formula  system  functional  remark  distance from Sr to its nearest atom [Å]
Sr_i in a-SiBCN:H (8% H)  charge state 0, averaged over the lowest-energy site in each cell  DFT-r2SCAN  this method missed its lab check; the glass is a bond-switching model; the guest binds to a flaw of the glass in some cells  2.44